DFT results

Task: estimate the HSE06 result for the (11-22) surface of BaCa(CO3)2 (space group P321) (ending in O over 2 O, O, O and CaC, from the bulk band edges).
Answer: ionization potential 6.9 eV

Task: estimate the r2SCAN result for cryolite-type sodium hexafluoroscandate(10-1) surface (terminated by F over F, from the bulk band edges).
Answer: ionization potential 8.7 eV

Task: estimate the r2SCAN+U result for the (010) surface of MnGa2F6 (space group C2/c) (ending in 2 F over 2 F and 2 Ga, from the bulk band edges).
Answer: ionization potential 7.2 eV

Task: estimate the HSE06 result for As2 Cs2 Si1(110) surface (space group Ibam, no. 72) (terminated by Cs over As, from the bulk band edges) (remark: The ionisation energy lies outside the usual range, so it may be wrong).
Answer: ionization potential 1.8 eV

Task: estimate the r2SCAN result for the (001) surface of SrP2 (space group P21/c) (ending in half a plane of Sr over P, from the bulk band edges).
Answer: ionization potential 3.7 eV

Task: estimate the r2SCAN+U result for F6 Ni1 Sr1 Zn1(10-12) surface (space group P-31c, no. 163) (terminated by 2 F over 2 F and ZnNi, from the bulk band edges).
Answer: ionization potential 7.8 eV

Q: What does r2SCAN+rVV10 give for C8H12MnN10O2(010) surface (space group Cc, no. 9) (terminated by H over H, H, H, 2 C, NH, N (out of ON2), C, C, H, N, ON (out of ON2), N, Mn and H, from the bulk band edges)?
A: The ionization potential is 4.2 eV.

Q: What does HSE06 give for scheelite-type potassium perrhenate(101) surface (terminated by O over O, Re and O, from the bulk band edges)?
A: The ionization potential is 10.0 eV.

Task: estimate the r2SCAN+rVV10 result for defect chalcopyrite cadmium gallium selenide(112) surface (terminated by Se over 0.5 Se (out of 2 Se) and Se, from the bulk band edges).
Answer: ionization potential 6.7 eV

Task: estimate the r2SCAN+U result for the (111) surface of titanium borate (TiBO3) (space group C2/c, no. 15) (terminated by O over TiBO, from the bulk band edges).
Answer: ionization potential 4.9 eV

Q: What does r2SCAN give for the (010) surface of BVO (BiVO4) (space group Pbcn, no. 60) (terminated by 2 O over Bi, from the bulk band edges)?
A: The ionization potential is 7.6 eV.

Task: estimate the r2SCAN+U result for the (01-12) surface of CoHfF6 (space group R-3m) (ending in half a plane of F over CoHfF4, from the bulk band edges).
Answer: ionization potential 8.1 eV

Task: estimate the HSE06 result for the (10-11) surface of rhombohedral AgBiSe2 (space group R-3m) (ending in half a plane of Bi over Se, from the bulk band edges).
Answer: ionization potential 4.4 eV

Q: What does HSE06 give for In1 O6 Sr2 Ta1(001) surface (space group P2_1/c, no. 14) (terminated by 2 O over InTa, from the bulk band edges)?
A: The ionization potential is 7.0 eV.

Task: estimate the HSE06 result for the (11-20) surface of La6WO12 (space group R-3) (ending in La over O, from the bulk band edges).
Answer: ionization potential 4.5 eV

Q: What does HSE06 give for Ag2 Ge1 Hg1 S1 Te3(110) surface (space group Cm, no. 8) (terminated by a half layer of Te over Hg, from the bulk band edges)?
A: The ionization potential is 5.4 eV.

Q: What does r2SCAN+U give for F9 Fe2 Sc1(01-11) surface (space group P-3m1, no. 164) (terminated by a half layer of F over Fe2ScF6, from the bulk band edges)?
A: The ionization potential is 10.7 eV.

Q: What does HSE06 give for Mg3 O4 Zn1(310) surface (space group Pm-3m, no. 221) (terminated by MgZnO2 over Mg2O2, from the bulk band edges)?
A: The ionization potential is 5.5 eV.

Q: What does HSE06 give for the (210) surface of potassium hydride (KH) (space group Fm-3m, no. 225) (terminated by a half layer of KH over KH, from the bulk band edges)?
A: The ionization potential is 4.6 eV.

Task: estimate the HSE06 result for the (111) surface of lead(II) sulfide (PbS) (space group Cmcm, no. 63) (terminated by PbS over PbS, from the bulk band edges).
Answer: ionization potential 5.1 eV
Experimentally, PbS (Fm-3m) has an ionisation energy of 5 eV (photoemission threshold).

Task: estimate the HSE06 result for the (100) surface of C9H11ClCuN6 (space group Pmn21) (ending in CuC3N2H3Cl over H, from the bulk band edges).
Answer: ionization potential 7.2 eV

Task: estimate the HSE06 result for the (100) surface of CaGa2O4 (space group Pna21) (ending in 3 O over CaO, from the bulk band edges).
Answer: ionization potential 7.5 eV

Q: What does HSE06 give for S3 Sn1 Ti1(101) surface (space group Pnma, no. 62) (terminated by Sn over S and S, from the bulk band edges)?
A: The ionization potential is 5.0 eV.

Q: What does HSE06 give for ullmannite-type IrSbSe(100) surface (terminated by SbSe over 2 Ir, from the bulk band edges)?
A: The ionization potential is 5.8 eV.